4H-silicon carbide, Ag at the Si position (AgSi), 4H polytype, charge 0, spin 3/2, on the hexagonal site of Si, about C3v symmetry, nucleus: Ag with 4 C at 2.14 to 2.15 Å, part of the defect and with the most spin by DD-PBE0 on HSE06 geometries (remark: transition-metal guests' couplings missed their lab check; the orbital term is left out, and may be large) -> silver-107 anisotropic hyperfine interaction parameter b (with A∥ = a + 2b) -0.02 MHz